{"compound": "orthorhombic manganese(II) carbodiimide", "space_group": "#43", "method": "HSE06", "enthalpy of formation [eV/atom]": -0.23}